Computed values

We ran harmonic transition-state theory on r2SCAN+rVV10//rev-vdW-DF2 on the surface reaction CHCHCHC(CH)CHC(ads) + O(ads) → CCHCHC(CH)CHC(ads) + OH(ads) on Rh(111) (remark: the same calculation in rev-vdW-DF2 missed its lab check on barriers; the slab's lower magnetic state isn't used) and found that its log10 of the forward rate coefficient in s⁻¹ per surface site at 200 °C, for unit coverages of the reactants is -1.7, its log10 of the forward rate coefficient in s⁻¹ per surface site at 300 °C, for unit coverages of the reactants is 1.0, its log10 of the forward rate coefficient in s⁻¹ per surface site at 400 °C, for unit coverages of the reactants is 2.8 and its log10 of the site-normalized backward rate constant in s⁻¹ at unit coverages, 300 °C is 1.1.
We ran HSE on monoclinic (P21/c) ZrO2 with La on 12.5% of the cation sites and Ta on 12.5% of the cation sites (stress-free, one quasi-random Zr24La4Ta4O64 cell) (remark: not checked against measurements) and found that its theoretical bandgap (counting any defect levels) is 5.0 eV.
When m-Hf$_{0.5}$Zr$_{0.5}$O$_2$ (space group P21/c) with substitutional Ga at 3.12% of cation sites and F at 1.56% of anion sites (stress-free, one quasi-random Zr16Hf15GaO63F cell) is calculated with r²SCAN (remark: not checked against measurements), the short lattice constant of the pseudocubic cell is 5.133 Å, the intermediate pseudocubic lattice parameter is 5.189 Å and the longest pseudocubic lattice parameter is 5.323 Å.
We ran GGA-PBEsol on B-doped wurtzite AlN with B on 2.08% of cation sites (stress-free, one quasi-random Al47BN48 cell, uniform polarization reversal through the layered hexagonal structure) and found that its half of the polarisation reversal 2P_s along the c-axis is 134.8 μC cm⁻².